Computed values

[PET-OMat-S (machine-learned potential)] lithium nitride (Li3N) (P6/mmm), biaxially strained by +1.2% in the (0001) plane: energy relative to the unstrained cell = 1.505 meV/atom, mean in-plane stress, positive in tension = 1.784 GPa
[Stillinger-Weber (force field)] CdHg3S2Te2 (R3m), +2% uniaxial strain along [1-100], other dimensions held: energy relative to the unstrained cell = 2.794 meV/atom, uniaxial stress, positive in tension = 1.542 GPa
[GFN1-xTB (tight binding)] V2TiHfN4 (Pmm2), under uniaxial strain of +0.8% in the [001] direction: energy relative to the unstrained cell = 0.624 meV/atom, uniaxial stress, positive in tension = 1.787 GPa
[PBEsol] PdCoFe2 (Cmmm), biaxially strained by +1.5% in the (001) plane (remark: doubtful): energy relative to the unstrained cell = 5.187 meV/atom
[SevenNet-l3i5 (machine-learned potential)] In2F3 (C2/m), biaxially strained by +0.75% in the (001) plane: energy relative to the unstrained cell = 0.306 meV/atom, mean in-plane stress, positive in tension = 0.326 GPa
[MACE-MPA-0 (machine-learned potential)] BiCuBaS3 (P21/m), under uniaxial strain of +0.75% in the [010] direction: energy relative to the unstrained cell = 0.318 meV/atom, uniaxial stress, positive in tension = 0.520 GPa
[SevenNet-l3i5 (machine-learned potential)] trigonal barium disilicide (P-3m1), under uniaxial strain of -0.8% in the [11-20] direction: energy relative to the unstrained cell = 0.210 meV/atom, uniaxial stress, positive in tension = -0.325 GPa
[MACE-MPA-0 (machine-learned potential)] L12 titanium trialuminide, biaxially strained by -1.5% in the (001) plane: energy relative to the unstrained cell = 4.260 meV/atom, mean in-plane stress, positive in tension = -3.027 GPa
[rev-vdW-DF2] WHf2S2Se4 (P3m1), under uniaxial strain of -1.2% in the [1-100] direction: energy relative to the unstrained cell = 1.216 meV/atom, uniaxial stress, positive in tension = -1.376 GPa
[rigid-ion Morse (force field)] calcium stannate (CaSnO3) (R-3), shear strain of +1.5% between the [0001] and [1-100] directions: energy relative to the unstrained cell = 0.596 meV/atom, shear stress = 0.945 GPa
[PET-OMat-S (machine-learned potential)] NiCo5Rh4 (P-6m2), under uniaxial strain of +3% in the [11-20] direction: energy relative to the unstrained cell = 8.777 meV/atom, uniaxial stress, positive in tension = 7.206 GPa
[r2SCAN+D4] CsRbBrI (P4/mmm), -3% uniaxial strain along [100]: energy relative to the unstrained cell = 1.268 meV/atom, uniaxial stress, positive in tension = -0.253 GPa
[SevenNet-0 (machine-learned potential)] Bi2RuO6 (C2/m), +1.6% biaxial (100) strain at constant perpendicular cell length: energy relative to the unstrained cell = 4.937 meV/atom, mean in-plane stress, positive in tension = 3.429 GPa
[MACE-MPA-0 (machine-learned potential)] Pd5MnSi (P4/mmm), biaxially strained by +3.6% in the (001) plane: energy relative to the unstrained cell = 24.31 meV/atom, mean in-plane stress, positive in tension = 6.481 GPa
[PET-OMat-S (machine-learned potential)] Heusler MnCo2Si (Fm-3m), +2% biaxial strain in the (111) plane: energy relative to the unstrained cell = 11.67 meV/atom, mean in-plane stress, positive in tension = 8.169 GPa
[SevenNet-0+D3(BJ) (machine-learned potential)] CuS2C2O6F6 (P-1), under uniaxial strain of -1% in the [010] direction: energy relative to the unstrained cell = 0.105 meV/atom, uniaxial stress, positive in tension = -0.273 GPa
[rMS-RPBEl] CuAu-ordered copper indium sulfide (P-4m2), biaxially strained by -0.8% in the (001) plane: energy relative to the unstrained cell = 0.802 meV/atom, mean in-plane stress, positive in tension = -0.801 GPa
[PET-OMat-S (machine-learned potential)] Tl2VF4 (I4/mmm), -3% biaxial (110) strain at constant perpendicular cell length: energy relative to the unstrained cell = 10.48 meV/atom, mean in-plane stress, positive in tension = -3.365 GPa
[r²SCAN] GaIn3As2Sb2 (Pmm2), under uniaxial strain of -0.5% in the [010] direction: energy relative to the unstrained cell = 0.183 meV/atom, uniaxial stress, positive in tension = -0.372 GPa
[PBEsol] PbAu2Ag (Cmc21), biaxially strained by -0.75% in the (100) plane: energy relative to the unstrained cell = 0.529 meV/atom, mean in-plane stress, positive in tension = -0.220 GPa
[MS2] NbHf3O8 (P-4m2), biaxially strained by -2.25% in the (001) plane: energy relative to the unstrained cell = 22.77 meV/atom, mean in-plane stress, positive in tension = -14.73 GPa
[PET-MAD-S 1.6 (machine-learned potential)] Zn5Cu4 (I4/mmm), biaxially strained by +2% in the (001) plane (remark: doubtful: it relaxed to a cell whose proportions differ from the given one's by over 8%): energy relative to the unstrained cell = 1.389 meV/atom, mean in-plane stress, positive in tension = 0.491 GPa
[PET-MAD-S 1.6+D3(BJ) (machine-learned potential)] WBa2O5 (Pnma), shear strain of +0.75% between the [001] and [100] directions: energy relative to the unstrained cell = 0.135 meV/atom, shear stress = 0.387 GPa
[MACE-MPA-0 (machine-learned potential)] TbTe (Fm-3m), -1% biaxial strain in the (110) plane: energy relative to the unstrained cell = 1.714 meV/atom, mean in-plane stress, positive in tension = -0.948 GPa